Computed values

GW (G0W0 from PBE) gives VFeSb (F-43m) (at 4 GPa) a calculated band-gap energy of 0.47 eV. GW (G0W0 from PBEsol) gives zinc-blende GaAs (F-43m) (-1% uniaxial strain along [110]) a calculated band-gap energy of 1.29 eV. Measurements on unstrained GaAs (zincblende, F-43m) find a band gap of 1.42 eV (298 K). PBEsol gives hexagonal CW (+2% biaxial strain parallel to (0001)) a calculated band-gap energy of 0.00 eV. In the lab, unstrained CW (P-6m2) shows a band gap of 0 eV (a metal, no gap). WC predicts that RhGa3 (Pm-3m) has a calculated band-gap energy of 0.00 eV.